Computed values

When HfWCN (R3m) is calculated with MACE-MPA-0 (machine-learned potential), the elastic constant C44 is 143.9 GPa, the Poisson's ratio (Hill average) is 0.319, the longitudinal speed of sound in a polycrystal is 5.453 km/s, the transverse speed of sound in a polycrystal is 2.809 km/s and the elastic Debye temperature is 420.5 K.

When VNiCa$_2$O$_6$ (P4/mmm) is calculated with SevenNet-0 (machine-learned potential), the elastic constant C44 is 59.26 GPa.

When TiV$_2$C$_3$ (P$\bar{3}$m1) is calculated with PET-MAD-S 1.6 (machine-learned potential), the elastic constant C44 is 199.0 GPa.

We ran PET-OMat-S (machine-learned potential) on Cd$_3$B$_2$Ge$_3$C$_2$ (P$\bar{6}$m2) and found that its elastic constant C44 is 11.85 GPa, its Poisson's ratio (Hill average) is 0.383, its longitudinal speed of sound in a polycrystal is 4.231 km/s, its transverse speed of sound in a polycrystal is 1.843 km/s and its elastic Debye temperature is 246.2 K.

When AlScYN$_3$ (P3m1) is calculated with PET-OMAD-S (machine-learned potential), the elastic constant C44 is 116.4 GPa, the Poisson's ratio (Hill average) is 0.250, the longitudinal speed of sound in a polycrystal is 8.396 km/s, the transverse speed of sound in a polycrystal is 4.848 km/s and the elastic Debye temperature is 716.1 K.

We ran MACE-MPA-0+D3(BJ) (machine-learned potential) on PaYO$_4$ (I4$_1$/amd) and found that its elastic constant C44 is 54.33 GPa, its Poisson's ratio (Hill average) is 0.335, its longitudinal speed of sound in a polycrystal is 6.096 km/s, its transverse speed of sound in a polycrystal is 3.035 km/s and its elastic Debye temperature is 432.0 K.

When NiZrSi$_4$ (R$\bar{3}$m) is calculated with PET-OMat-S (machine-learned potential), the elastic constant C44 is 75.72 GPa.

Experiment gives Pd (Fm-3m) a C44 of 71.7 GPa (single crystal, 300 K, adiabatic). We ran optB88-vdW on Pd (Fm-3m) and found that its elastic constant C44 is 62.89 GPa.

We ran PET-OMat-S (machine-learned potential) on SnTaSi (P3$_2$12) and found that its elastic constant C44 is 80.83 GPa, its Poisson's ratio (Hill average) is 0.276, its longitudinal speed of sound in a polycrystal is 4.827 km/s, its transverse speed of sound in a polycrystal is 2.685 km/s and its elastic Debye temperature is 340.4 K.

Measurements on Mo (Im-3m) find a C44 of 110 GPa (bcc), a Poisson's ratio of 0.321 (bcc, 293 K), a longitudinal speed of sound of 6.29 km/s (293 K), a transverse speed of sound of 3505 m/s (293 K) and a Debye temperature of 375 K (calorimetric, heat capacity fit). When body-centered cubic molybdenum is calculated with GGA-PBEsol, the elastic constant C44 is 110.6 GPa, the Poisson's ratio (Hill average) is 0.300, the longitudinal speed of sound in a polycrystal is 6.607 km/s, the transverse speed of sound in a polycrystal is 3.530 km/s and the elastic Debye temperature is 472.1 K.

We ran PET-OMat-S (machine-learned potential) on Ni$_6$PtFe (P4/mmm) and found that its elastic constant C44 is 120.9 GPa.

When Fe2Co2Pt (R3m) is calculated with EAM (force field), the elastic constant C44 is 42.43 GPa, the Poisson's ratio (Hill average) is 0.369, the longitudinal speed of sound in a polycrystal is 4.294 km/s, the transverse speed of sound in a polycrystal is 1.955 km/s and the elastic Debye temperature is 286.5 K.